DFT results

In$_2$Mg$_2$S$_3$Te$_2$ [P$\bar{3}$m1] by r²SCAN+D3(BJ) → formation energy -1.01 eV per atom
ZrNbIr10 [C2/m] by LDA (remark: doubtful: it includes the strain energy of another functional's geometry) → formation energy -0.39 eV per atom
PdPt$_2$Si$_2$ [P4/mbm] by r2SCAN → formation energy -0.50 eV per atom
Ni3Cu [Pmm2] by PBEsol → formation energy 0.05 eV per atom
Sn$_3$SiO [Cmcm] by PBEsol → formation energy -0.20 eV per atom
IrCu$_2$Mn$_3$Si$_6$ [C2/m] by r²SCAN-L → formation energy 0.01 eV per atom
In2GaAlSe4 [No. 82] by WC (remark: doubtful: it includes the strain energy of another functional's geometry) → formation energy -0.47 eV per atom
Cu$_4$Ni$_2$PtCo [I4mm] by optB88-vdW (remark: doubtful: it includes the strain energy of another functional's geometry) → formation energy 0.06 eV per atom
WMoRuCu [Pmm2] by WC (remark: doubtful: it includes the strain energy of another functional's geometry) → formation energy 0.15 eV per atom
In$_3$AgAs$_2$S$_2$ [P$\bar{4}$m2] by PET-MAD-S 1.6 (machine-learned potential) → formation energy -0.47 eV per atom
Mn$_3$VTe$_8$ [R$\bar{3}$m] by rev-vdW-DF2 → formation energy -0.20 eV per atom
TaVPt8 [Cmmm] by PBEsol → formation energy -0.35 eV per atom
Bi$_2$Ba$_5$O$_2$ [P4/mmm] by r2SCAN → formation energy -1.92 eV per atom
ZrU$_2$ [P6/mmm] by PET-MAD-S 1.6 (machine-learned potential) → formation energy 0.00 eV per atom
SnNiYLi [F$\bar{4}$3m] by PET-OMat-S (machine-learned potential) → formation energy -0.60 eV per atom
ZnSr$_3$O$_4$ [Pm$\bar{3}$m] by PBEsol → formation energy -2.29 eV per atom
SrGeS$_2$ [P4/mmm] by PET-OMat-S (machine-learned potential) → formation energy -1.10 eV per atom
Ga$_3$PdY$_4$ [Imm2] by PBEsol → formation energy -0.72 eV per atom
MnKBr$_6$ [R$\bar{3}$] by PBEsol → formation energy -0.86 eV per atom
GaInSc$_2$O$_6$ [R$\bar{3}$], ordered, space group R$\bar{3}$, 33% unlike pairs by r2SCAN → formation energy -2.83 eV per atom
Sb$_4$TeSe$_3$Br$_4$ [P3m1] by LDA → formation energy -0.55 eV per atom
CuScSeTe [R3m] by WC (remark: doubtful: it includes the strain energy of another functional's geometry) → formation energy -0.70 eV per atom
Hg$_4$PbSe$_2$Te$_3$ [I$\bar{4}$m2] by AM05 (remark: doubtful: it includes the strain energy of another functional's geometry) → formation energy -0.20 eV per atom
VBr3 [C2/m] by r²SCAN+D3(BJ) → formation energy -1.35 eV per atom [lab value: VBr3 (R-3): formation enthalpy = -433.5 kJ/mol (298 K)]